Computed values

Task: estimate the ωB97X-D3(BJ) result for the Hf(CH3O)Cl3 + CH3OH → Hf(CH3O)2Cl2 + HCl TS (protolysis, gas phase) (on the S = 0 spin surface).
Answer: bond-forming H···Cl distance 1.37 Å and Mayer bond index for the forming H-Cl bond 0.76